Computed values

Crystal, Space group, Case, Functional, Result, experiment
CoCu7, Fm-3m, -, DFT (r2SCAN), density 9.09 g/cm³; energy above competing phases 66 meV/atom; cohesive energy 3.93 eV/atom; states at Fermi level 0.31 per eV per atom, -
Rb3Na2SiP3, Ibam, -, LAK, density 2.86 g/cm³; energy above competing phases 16 meV/atom, -
Ca3C3Te, P-6m2, -, r2SCAN+rVV10, density 3.33 g/cm³; cohesive energy 5.25 eV/atom, -
InWN2, P-6m2, no spin, DFT (r2SCAN), density 10.49 g/cm³; cohesive energy 5.27 eV/atom; states at Fermi level 0.469 per eV per atom, -
ScAs3S6, P-1, -, r2SCAN+rVV10, density 3.40 g/cm³; energy above competing phases 48 meV/atom; cohesive energy 3.82 eV/atom, -
BaIrGa, P4/nmm, -, r2SCAN+rVV10, density 8.46 g/cm³; energy above competing phases 1 meV/atom; cohesive energy 4.82 eV/atom; states at Fermi level 0.09 per eV per atom, -
SrCaMoTe4, Cmme, -, DFT (r2SCAN), density 5.50 g/cm³; energy above competing phases 179 meV/atom; cohesive energy 3.74 eV/atom; states at Fermi level 0.13 per eV per atom, -
brookite titanium dioxide, -, -, r2SCAN+rVV10, density 4.15 g/cm³; cohesive energy 6.91 eV/atom, "density 4.1 g/cm³ (brookite); TiO2 (phase not stated): cohesive energy 6.59 eV per atom (atomization enthalpy at 298 K, from measured heats, thermochemical cycle)"
Sc3N, R-3, -, DFT (r2SCAN), density 3.36 g/cm³; energy above competing phases 74 meV/atom; cohesive energy 5.24 eV/atom; states at Fermi level 0.40 per eV per atom, -
SrScO2, C2/m, -, DFT (r2SCAN), density 3.69 g/cm³; cohesive energy 6.03 eV/atom; states at Fermi level 0.071 per eV per atom, -
TaFeAl2, R3m, -, DFT (r2SCAN), density 8.26 g/cm³; energy above competing phases 88 meV/atom; cohesive energy 5.20 eV/atom; states at Fermi level 0.44 per eV per atom, -
LaMnFeCrN4, P1, -, DFT (r2SCAN), density 6.07 g/cm³; energy above competing phases 85 meV/atom; cohesive energy 5.09 eV/atom; states at Fermi level 0.13 per eV per atom, -
ZnSnSiO5, P-1, -, r2SCAN+rVV10, density 4.91 g/cm³; energy above competing phases 61 meV/atom; cohesive energy 5.27 eV/atom, -
Sc2ZrO5, P21/c, -, DFT (r2SCAN), density 4.62 g/cm³; cohesive energy 7.27 eV/atom, -
BiSi2Se6, C2, -, r2SCAN+rVV10, density 4.75 g/cm³; energy above competing phases 39 meV/atom; cohesive energy 3.57 eV/atom, -
Pt2ScInTe5, Pm, treated as non-magnetic, r2SCAN+rVV10, density 8.13 g/cm³; cohesive energy 4.10 eV/atom; states at Fermi level 0.361 per eV per atom, -
Ti3W4B8, P4_2mc, -, DFT (r2SCAN), density 10.79 g/cm³; energy above competing phases 20 meV/atom; cohesive energy 7.12 eV/atom; states at Fermi level 0.25 per eV per atom, -
Sn3O5Te, P2_1, -, r2SCAN+rVV10, density 6.56 g/cm³; energy above competing phases 46 meV/atom; cohesive energy 4.63 eV/atom; states at Fermi level 0.07 per eV per atom, -
YBeZn4, P-6m2, -, DFT (r2SCAN), density 6.40 g/cm³; energy above competing phases 46 meV/atom; cohesive energy 2.59 eV/atom; states at Fermi level 0.29 per eV per atom, -
Li10Rh2H7, P3m1, -, DFT (r2SCAN), density 2.64 g/cm³; cohesive energy 2.63 eV/atom; states at Fermi level 0.149 per eV per atom, -
B1 hafnium nitride, -, -, DFT (r2SCAN), density 13.80 g/cm³; cohesive energy 7.45 eV/atom; states at Fermi level 0.298 per eV per atom, "density 14 g/cm³, cohesive energy 8.03 eV per atom (NaCl type)"
Pt2In2Te5, P3m1, -, r2SCAN+rVV10, density 8.78 g/cm³; energy above competing phases 49 meV/atom; cohesive energy 3.75 eV/atom; states at Fermi level 0.20 per eV per atom, -
MgHfZn2, P3m1, -, DFT (r2SCAN), density 7.78 g/cm³; energy above competing phases 23 meV/atom; cohesive energy 2.95 eV/atom; states at Fermi level 0.44 per eV per atom, -
In3SnGeBiAs2, R3m, -, DFT (r2SCAN), density 5.99 g/cm³; energy above competing phases 61 meV/atom; cohesive energy 2.95 eV/atom; states at Fermi level 0.05 per eV per atom, -